HSEsol predicts that hexagonal Nb4C2PS (space group No. 187) has a density of electronic states g(E) within roughly 0.2 eV on either side of the Fermi level of 0.315 states/eV per atom.